Simulation summary

intermetallic ScPd₄Ga₂Al (space group R3̄m), (101̄0) facet, 6.3 Å thick film by rev-vdW-DF2 -> calculated Eg 0.00 eV